| formula | space group | system | functional | remark | result |
|---|---|---|---|---|---|
| B2AsP | #122 | - | HSE06 | - | volume 12.5 Å3/atom |
| Au2Bi3 | #194 | (21-30)-oriented surface | r²SCAN+rVV10 | perhaps lowered by a distortion | surface formation energy 0.59 J m⁻² |
| NiCrO2 | C2/m | - | r2SCAN | - | crystal density 5.52 g/cm^3; signed distance to the hull of all other phases (positive above) 107 meV/atom; cohesive energy per atom 5.16 eV/atom |
| Ga4SnS4 | Pa-3 | - | HSEsol | - | volume 21.8 Å3/atom |
| LiTiO2 | I41/amd | - | r²SCAN, from the optical spectrum | - | plasma frequency ω_p of the free electrons 2.75 eV |
| Re8RuOs | #5 | - | r2SCAN | - | volume 14.5 Å3/atom |
| K4GeTe4 | P-43n | temperature: 300 | Boltzmann equation in PET-MAD, on a structure that the potential relaxed and DFT didn't | - | average phonon thermal conductivity at 300 K from Boltzmann transport with an ML potential 0.45 W m⁻¹ K⁻¹; lattice thermal conductivity (LTC) along the highest-LTC direction, MLFF-based BTE, 300 K 0.45 W m⁻¹ K⁻¹; lattice contribution to the thermal conductivity at 300 K, minimized over direction (Boltzmann equation, ML interatomic potential) 0.45 W m⁻¹ K⁻¹; ratio of maximum to minimum directional lattice thermal conductivity at 300 K from the Boltzmann transport equation with a machine learning interatomic potential 1.00; MLIP-BTE average κ_lat at 300 K with no isotope scattering 0.45 W m⁻¹ K⁻¹; mode-averaged relative phonon linewidth ⟨Γ/ω⟩ (MLFF + BTE, 300 K) 4.86 % |
| SmAcBe2O5 | #14 | - | r2SCAN | without LO-TO splitting | top zone-centre optical mode 885 cm⁻¹ |
| H-type lanthanum disilicate | - | - | r²SCAN0 | - | formation energy -3.58 eV/atom |
| YInTe4 | #140 | (001)-oriented surface | r²SCAN+rVV10 | - | surface formation energy 0.23 J m⁻² |
| PdPt7S8 | #81 | - | HSE06 | - | calculated band gap 1.08 eV |
| PrNi12B6 | #36 | - | r2SCAN | - | volume 10.1 Å3/atom |